Computed values

We ran DFT-r2SCAN on GaSc (Cmmm, no. 65) and found that its quadrupole coupling size (Ga) is 23.7 MHz and its highest NQR line (Ga) is 13.0 MHz.
We ran r2SCAN+rVV10 on F2MgO6S2 (P-3, no. 147) and found that its gap slope with pressure is 83.8 meV/GPa, its calculated gap slope with log volume is -1.87 eV, its calculated least direct gap slope with log volume is -3.48 eV and its hydrostatic bulk modulus is 22.3 GPa.
When Cr4Te8Ti (P-3m1, no. 164) is calculated with r2SCAN+rVV10, the states at Fermi level with spin-orbit coupling is 0.23 per eV per atom.
When C12H28N2O4Pd (P-1, no. 2) is calculated with r2SCAN+rVV10, the mean Bader basin volume (N) is 9.2 Å³, the mean Bader basin volume (H) is 6.6 Å³, the mean Bader basin volume (Pd) is 17.6 Å³, the mean Bader basin volume (C) is 8.5 Å³ and the mean Bader basin volume (O) is 16.1 Å³.
When Al2Au3Cu (C2/m, no. 12) is calculated with DFT-r2SCAN, the interband ε2 (0.5 eV) is 100, the interband ε2 (0.75 eV) is 60, the interband ε2 (1 eV) is 37, the interband ε2 (1.25 eV) is 32, the interband ε2 (1.5 eV) is 27 and the interband ε2 (2 eV) is 19.
When Ca3RuGa3 (C2/m) is calculated with DFT-r2SCAN, the electrons per atom (filled shells, Ru 4d) is 7.7, the band centre from the Fermi level (filled shells, Ru 4d) is -1.77 eV, the electrons per atom (filled shells, Ga 4s) is 1.4, the band centre from the Fermi level (filled shells, Ga 4s) is -6.17 eV, the electrons per atom (filled shells, Ga 4p) is 2.7 and the band centre from the Fermi level (filled shells, Ga 4p) is -1.86 eV.
We ran DFT-r2SCAN on H6Li3Tc (Pnnm, no. 58) and found that its colour CIELAB (L*) is 57, its colour CIELAB (a*) is 5, its colour CIELAB (b*) is 9 and its colour CIELAB (C*) is 11.
We ran DFT-r2SCAN on Y2FeCoAl4 (Amm2) and found that its net magnetic moment is 0.00 μB/atom.
We ran DFT-r2SCAN on Cu2GaSrZn (Imm2, no. 44) and found that its absorption of a small sphere in water (400 to 700 nm) is 23 μm²/μm³ and its absorption of a small sphere in water (700 to 1350 nm) is 3.7 μm²/μm³.
When IrK2Li2O4 (C2/m, no. 12) is calculated with DFT-r2SCAN, the site moments (Ir) is 0.48 μB.
When Cl2Fe2I6In (P1, no. 1) is calculated with r2SCAN+U+rVV10, the hole density of states mass is 2.0 m_e, the effective density of valence states at 300 K is 7.2e+19 per cm³ and the distance to the next valence band of its spin is 0.31 eV.
When In7Pt2Y (I4/mmm, no. 139) is calculated with DFT-r2SCAN, the volume is 23.2 Å³/atom.
When CsMgP (P4/nmm, no. 129) is calculated with r2SCAN+rVV10, the energy above hull is 0.0 meV/atom, the cohesive energy is 2.86 eV/atom and the density is 3.67 g/cm³.
We ran r2SCAN + SOC on As2O8Rb2Zr (P-3, no. 147) and found that its valence spin splitting is 0.00 meV, its valence spin splitting coefficient α is 0.00 eV Å, its conduction spin splitting is 0.00 meV and its conduction spin splitting coefficient α is 0.00 eV Å.
We ran DFT-HSE06 on CaCl4K2 (Pbam, no. 55) and found that its calculated band gap is 6.58 eV.
When GeNi2Sc2 (C2/c, no. 15) is calculated with DFT-r2SCAN, the nearest neighbours (Ni–Ni) is 2.35 Å, the nearest neighbours (Ni–Ge) is 2.41 Å and the nearest neighbours (Sc–Ni) is 2.69 Å.
We ran r2SCAN+U on Cr2O8SnTe (Cmmm, no. 65) and found that its elastic constant (C11) is 500 GPa, its elastic constant (C12) is 18.8 GPa, its elastic constant (C13) is 155 GPa, its elastic constant (C22) is 396 GPa, its elastic constant (C23) is 134 GPa and its elastic constant (C33) is 461 GPa.
When YbRe2O8 (P-3m1) is calculated with DFT-HSE06, the calculated least direct gap is 1.10 eV, the calculated band gap with spin-orbit coupling is 0.59 eV and the calculated least direct gap with spin-orbit coupling is 0.59 eV.
We ran r2SCAN+rVV10 on BaLaCuTeSeS (Pnma) and found that its mean Bader charge (Ba) is 1.40 e, its mean Bader charge (La) is 1.81 e, its mean Bader charge (Cu) is 0.33 e, its mean Bader charge (Te) is -1.09 e, its mean Bader charge (Se) is -1.22 e and its mean Bader charge (S) is -1.23 e.
We ran DFT-r2SCAN on Ba4N4Zr (P-1, no. 2) and found that its hydrostatic bulk modulus is 54.4 GPa.
We ran r2SCAN+rVV10 on Pb2S6SrU (R3, no. 146) and found that its formation energy is -1.24 eV/atom.
We ran DFT-r2SCAN on TaIrPd (Cmcm) and found that its permittivity at 633 nm (ε1) is 9.2 and its permittivity at 633 nm (ε2) is 28.
When La3IrGa3Si2 (P-62m) is calculated with DFT-r2SCAN, the nearest neighbours (Ir–Ga) is 2.71 Å, the nearest neighbours (Ga–Si) is 2.90 Å and the nearest neighbours (La–Ir) is 2.97 Å.
We ran r2SCAN+U shifted to the HSE06 gap on In2MgO6V (P1, no. 1) and found that its refractive index at 589 nm (at 46° from c) is 2.06, its refractive index at 589 nm (at 12° from b) is 2.14 and its refractive index at 589 nm (at 26° from a) is 2.21.